Calculated properties

1. La2AgP2O (space group C2/m, no. 12): r2SCAN meta-GGA pressure coefficient of the band gap dE_g/dP -0.3 meV/GPa, calculated dE_g/d ln V 0.03 eV, calculated hydrostatic deformation potential of the lowest direct gap (dE/d ln V) 0.41 eV, bulk modulus −V(∂P/∂V) 80.3 GPa
2. Ba2NdRuO6 (space group Fm-3m, no. 225): r2SCAN meta-GGA (remark: 4f levels left out; 4f moments left out) pressure coefficient of the band gap dE_g/dP -9.3 meV/GPa, calculated dE_g/d ln V 1.32 eV, calculated hydrostatic deformation potential of the lowest direct gap (dE/d ln V) 1.15 eV, fractional change in magnetic moment per fractional change in volume 0.15, bulk modulus −V(∂P/∂V) 142 GPa